Simulation summary

Within r²SCAN, zirconium tin oxide (ZrSnO$_4$) [No. 119] is found to have a lattice constant a of 3.974 Å, a lattice constant c of 10.73 Å, a density of 5.369 g/cm³, a mean distance to the nearest neighbour of 2.060 Å and a shortest distance from Sn to another atom of 2.051 Å. tantalum titanium silicide (TaTiSi$_2$) [No. 31] was studied in PET-MAD-S 1.6 (machine-learned potential) (remark: without LO-TO splitting), where its top optical phonon equals 466 cm⁻¹.